First-principles data

Task: estimate the r²SCAN result for trigonal Hf3C2N (#164).
Answer: unscreened intraband plasma energy 5.48 eV, smallest eigenvalue of the unscreened plasma frequency tensor 4.28 eV, lowest plasmon frequency 17.69 eV, onset of interband transitions 0.57 eV, solar energy absorption of an opaque layer 51 % and visible transmittance T_vis at a film thickness of 10 nm 59 %

Q: What does r²SCAN give for trigonal Sc4Sn2CN (#164)?
A: The unscreened intraband plasma energy is 4.26 eV, the smallest eigenvalue of the unscreened plasma frequency tensor is 1.27 eV, the lowest plasmon frequency is 6.66 eV, the Q_LSP (−ε′/ε″) at 633 nm is 0.08, the solar energy absorption of an opaque layer is 46 % and the visible transmittance T_vis at a film thickness of 10 nm is 32 %.